Simulation summary

Crystal & Space group & System & Functional & Remark & Result \\
\hline
isolated neutral B–Sc diatomic system & - & head-on impact, CM-frame energies, lowest electronic state obtained & scalar-relativistic MP2 & not checked against measurements & closest-approach distance at 1 eV 1.498 Å; closest-approach distance at 3 eV 1.366 Å; closest-approach distance at 10 eV 1.139 Å; closest-approach distance at 30 eV 0.928 Å; closest-approach distance at 100 eV 0.708 Å; closest-approach distance at 300 eV 0.4942 Å \\
a free-standing (110) film of 8 cation layers cut from monoclinic (P21/c) HfO2 & - & with 3 H2O taken up on each face per 38 Å² cell & one-shot HSE06 on r2SCAN+rVV10 orbitals and geometries & not checked against measurements; sensitive to the arrangement of H & ionisation energy change ΔIE from the bare film (bulk band-edge reference, two-face average) -0.07 eV \\
Si & - & Al$_{Si}$-Zn$_{Si}$, charge 0, spin 1/2, about Cs symmetry, nucleus: Si with 3 Si at 2.32 to 2.37 Å and 1 Zn at 2.39 Å, with the most spin, mean of 2 alike & PBEsol on HSE06 geometries & the cell is far too small for this state; the isotropic part lacks core polarization & ²⁹Si Fermi contact term -23.3 MHz; ²⁹Si anisotropic hyperfine parameter b (with A∥ = a + 2b) -10.5 MHz \\
InGaZnO4 & P2/m & Sn on Ga's site next to a vacancy of O, with its cations ordered, in its lowest form at each charge & r2SCAN & the pair may not be bound; not checked against measurements & algebraically smallest eigenvalue of P$_{ij}$, the elastic dipole tensor, in the +3 charge state with E$_{F}$ at the valence-band edge (positive if the crystal expands) 11.4 eV; elastic dipole P$_{mid}$ (intermediate eigenvalue, positive for outward expansion of the crystal), charge +3, E$_{F}$ = VBM 18.1 eV; most positive principal value of the elastic dipole tensor for charge state +3, Fermi level pinned at the VBM (positive for an expansive defect) 31.8 eV \\
quartz (SiO$_{2}$) & P3$_{2}$21, no. 154 & Cu$_{Si}$ defect, charge +1, spin 2, about C2 symmetry, nucleus: Si with 4 O at 1.59 to 1.69 Å, 3.36 Å from the atom with the most spin, mean of 2 alike & PBEsol on HSE06 geometries & a lower, rearranged state exists & atomic spin population (Voronoi partitioning) -0.005 electrons \\
Cu at the Σ11 (113)[1-10] symmetric tilt grain boundary of fcc Rh & - & Rh-site substitution, d = 2.3 Å from the GB plane, GB area per solute 0.84 nm² & r2SCAN & this method missed its lab check & solute segregation energy, referenced to a substitutional site in bulk Rh (negative values favour segregation) 0.00 eV \\
the gas-phase dissociation VOF3 → VF3 + O & - & - & PBE0-D3(BJ)//ωB97X-D3(BJ) & not checked against measurements & energy required to break the bond at T = 0 K 5.30 eV \\
O$_{2}$ adsorbed at the fluorinated (-111) face of monoclinic ZrO$_{2}$, 18.0 F per square nanometre & - & coverage 0.75 × 10¹⁴ cm⁻², molecular state & r2SCAN+rVV10 & the surface is metastable, as it has a lower form & net Bader charge of the adsorbate 0.01 e; vacuum energy level shift on adsorption -0.11 eV; absolute Hirshfeld spin moment of the adsorbate 1.97 μB \\